DFT results

Formula; Space group; System; Theory; Remark; Result
cubic Laves phase Al₂Ce; -; neutral Ce_{Al}, 24-atom cell, Ce-rich; PBEsol; -; defect formation energy 1.10 eV
Ni₃Ru₃ZrSc; P4̄m2, no. 115; Fe_{Ru} (next to 4 Ni, 4 Ru and 4 Zr), 16.7% Fe; MS2; -; "density of states within about 0.4 eV of the Fermi level 0.860 states/eV per atom; spin polarisation near the Fermi level 1.31 %; net spin moment of the cell 1.689 μB; largest spin moment on one atom 1.908 μB"
Ga₃AsSb₂; I4̄m2, no. 119; (1 0 0) facet, 6.3 Å film; HSE03; -; electron affinity 4.49 eV
YScSi2O7; C2; Al substituting for Si, 1 in 6; PBEsol; -; substitution energy 2.72 eV
SnTiS₄; P2/m, no. 10; free-standing 2D crystal, 1 layer; SevenNet-l3i5 (machine-learned potential); doubtful: it includes the strain energy of another functional's geometry; energy of formation -0.81 eV per atom
TaZrC₂; R3̄m, no. 166; neutral Zr_{Ta}, 28-atom cell, from the pure elements; PBEsol; -; defect formation energy -0.36 eV
SnI₂; P3̄m1, no. 164; -; PBE+D3(BJ); -; volume 40.2 Å³ per atom
NiIr₂; -; (0001)-oriented film, about 13 Å thick ({111} on the underlying cubic axes), with Pd for the outermost Ir; LDA (VWN); -; "density of states within about 0.2 eV of the Fermi level 1.495 states/eV per atom; spin polarisation near the Fermi level -22.39 %; largest spin moment on one atom 0.355 μB"